Compound	System	Functional	Remark	Isotropic ⁶⁹Ga hyperfine coupling [MHz]	Principal ⁶⁹Ga hyperfine value (smallest in size) [MHz]	Principal ⁶⁹Ga hyperfine value (middle in size) [MHz]	Principal ⁶⁹Ga hyperfine value (largest in size) [MHz]
a-InGaZnO (In:Ga:Zn = 1:3:6)	Ga atom (neighbours O at 1.81, 1.90 and 1.90 Å; nearest metal Ga at 2.93 Å; 2.23 Å from the defect) with the most spin in its sphere at an O vacancy holding one H (charge 0; as H on metal; the missing O was bonded to 1 Ga and 3 Zn; nearest metals Zn at 1.8 Å, Zn at 2.0 Å, Ga at 2.2 Å, Zn at 2.5 Å and Zn at 3.2 Å)	HSE06 on r²SCAN geometries	not checked against measurements; a learned potential made the glass; this method's Ga and In couplings were 30 to 70% too small in two measured radicals; the isotropic part lacks core polarization; this form is never the stable one in HSE06	2276	2213	2215	2401
a-Ga-Zn-O (cation ratio Ga:Zn = 5:1)	Ga atom (neighbours O at 1.85, 1.89, 1.92, 1.93 and 2.14 Å; nearest metal Ga at 2.90 Å; 6.91 Å from the defect) at an O vacancy holding one H (charge 0; as H on metal; the missing O was bonded to 2 Ga and 1 Zn; nearest metals Ga at 1.6 Å, Zn at 2.1 Å, Ga at 2.8 Å, Ga at 3.1 Å and Ga at 3.2 Å)	LAK on r²SCAN geometries	not checked against measurements; a learned potential made the glass; the isotropic part lacks core polarization; this form is never the stable one in HSE06	99.0	96.0	96.0	105
a-InGaZnO (In:Ga:Zn = 1:4:1)	Ga atom (neighbours O at 1.88, 1.90 and 1.90 Å; nearest metal Ga at 2.66 Å; 1.44 Å from the defect) at an O vacancy with one H 3.0 Å away (charge 0; as a hydroxyl; the missing O was bonded to 1 In and 2 Ga; the metals nearest to the vacant site are Ga at 1.4 Å, In at 1.7 Å, Ga at 1.7 Å, Ga at 3.3 Å and Ga at 3.4 Å)	DFT (r2SCAN)	not checked against measurements; a learned potential made the glass; it may ionize in a larger cell; this method's Ga and In couplings were 30 to 70% too small in two measured radicals; the isotropic part lacks core polarization	-182	-145	-199	-204
a-Ga-Zn-O (cation ratio Ga:Zn = 1:2)	Ga atom (neighbours O at 1.83, 1.84 and 1.90 Å; H at 1.65 Å; nearest metal Ga at 3.04 Å; 1.65 Å from the defect) at an O vacancy holding one H (charge 0; as H on metal; the missing O was bonded to 1 Ga and 3 Zn; nearest metals Zn at 1.7 Å, Zn at 2.0 Å, Zn at 2.1 Å, Ga at 2.2 Å and Zn at 3.3 Å)	LAK on r²SCAN geometries	not checked against measurements; a learned potential made the glass; the isotropic part lacks core polarization; this form is never the stable one in HSE06	580	550	551	640